First-principles data

crystal & space group & functional & result \\
\hline
Na2Ba3Sr3 & R3m & SevenNet-0 (machine-learned potential) & stiffness matrix element C44 5.64 GPa \\
HfZr2Ti2N5 & R-3m & PET-MAD-S 1.6 (machine-learned potential) & stiffness matrix element C44 178.9 GPa; ν_H 0.236; longitudinal acoustic velocity (polycrystalline average) 7.220 km s⁻¹; polycrystalline shear wave velocity 4.242 km s⁻¹; Debye temperature (elastic) 629.0 K \\
Li2IBr & P4/mmm & PET-OMat-S (machine-learned potential) & stiffness matrix element C44 16.25 GPa; ν_H 0.232; longitudinal acoustic velocity (polycrystalline average) 3.258 km s⁻¹; polycrystalline shear wave velocity 1.923 km s⁻¹; Debye temperature (elastic) 219.1 K \\
MnFePtNi & P3m1 & MACE-MPA-0 (machine-learned potential) & stiffness matrix element C44 50.57 GPa; ν_H 0.306; longitudinal acoustic velocity (polycrystalline average) 4.387 km s⁻¹; polycrystalline shear wave velocity 2.318 km s⁻¹; Debye temperature (elastic) 331.3 K \\